Calculated properties

Q: What does DFT-HSE06 give for rhombohedral Li2MgZnN2 [R3m]?
A: The mean atomic volume is 9.9 Å³/atom.

Q: What does r2SCAN, initial state alone give for orthorhombic Pt3Ge2 [Pnma] (element: Pt)?
A: The mean initial-state E_B(Pt 4f7/2) is 71.27 eV and the initial-state ΔE_B of Pt 4f7/2 (max − min over sites) is 0.06 eV.

Q: What does the study of doping limits (r2SCAN+rVV10, against HSE06's band edges) give for tetragonal In2TeSe4 [I4/m]?
A: The VBM-referenced Fermi energy at the hole-doping limit is 0.54 eV.

Q: What does the study of a defect (r2SCAN+rVV10, against HSE06's band edges) give for a substitutional P impurity at the S site in monoclinic C6N4S2Cl2 [P21/c]?
A: The defect formation enthalpy at mid-gap E_F under the growth conditions most favourable to the defect is 3.12 eV.

Q: What does r2SCAN0 give for rhombohedral Sr3Sc4O9 [R3]?
A: The mean atomic volume is 13.5 Å³/atom.

Task: estimate the DFT-r2SCAN result for trigonal Sc4Hf12H [P3m1] (spin-paired calculation).
Answer: ΔE_f -0.04 eV atom⁻¹

Q: What does the study of doping limits (r2SCAN, against HSE06's band edges) give for TiSnS3 [Pnma]?
A: The n-type doping limit below the CBM is -0.23 eV, the VBM-referenced Fermi energy at the hole-doping limit is 0.13 eV and the lower of the two doping limits, each measured into the gap from its band edge is -0.23 eV.

Q: What does DFT-r2SCAN give for Ti5Mn4Cu [P4/mmm] (remark: the magnetic order is undecided)?
A: The largest atom-resolved magnetic moment is 2.33 μ_B, the μ_0M is 0.00 T, the Fermi-level spin polarization magnitude is 0.00 % and the energy of the lowest non-ferromagnetic order relative to the ferromagnetic state is -3 meV per magnetic atom.